{"formula": "monoclinic zirconia", "case": "titanium–oxygen defect pair (Ti_Zr–O_i), defect charge +2, C1 point symmetry", "xc": "PBEsol at r2SCAN's lattice", "⟨d(O–O)⟩ over 2 O neighbors of the defect O [Å]": 1.466}
{"formula": "IGZO (InGaZnO4)", "sg": "P2/m", "case": "aluminum–oxygen defect pair (Al_Ga–O_i), ordered rows of Ga and Zn, defect charge +2, C1 point symmetry", "xc": "r2SCAN", "⟨d(O–O)⟩ over 2 O neighbors of the defect O [Å]": 1.460, "average Al–O bond length over 3 bonds to the defect Al [Å]": 1.789, "net integrated spin magnetization [Bohr magnetons]": 0}